bcc Mo Σ5 (310)[001] symmetrical tilt grain boundary containing Mn, occupying Mo lattice sites, 3.19 solutes per nm²
functional: r²SCAN
remark: the functionals differ on the solute's moment
magnetic moment of the Mn solute: 3.14 μB

Mn segregated to the Σ11 (113)[1-10] symmetric tilt GB in face-centred cubic Ir, occupying Ir lattice sites, 2.72 solutes per nm²
functional: DFT-LDA
magnetic moment of the Mn solute: 2.44 μB